According to PBEsol, the band of the Si-O stretch of O bonded to La and Si (the lower in wavenumber of 2 such; one mode per cell) at the reacting site before the step La-O-H* + HfCl4 → La-O-HfCl3* + HCl (earlier: LaCp3 binds at O-H and loses Cp as CpH, then H2O replaces the grafted group's Cp with OH, releasing CpH (twice)) on α-cristobalite SiO2(101) with 4.9 single silanols per nm² (1.6 nm² cell) (remark: not checked against measurements; other bonds also changed, which the equation doesn't show) has an integrated IR absorption intensity per cell, polarised along the surface normal of 0.4 km/mol.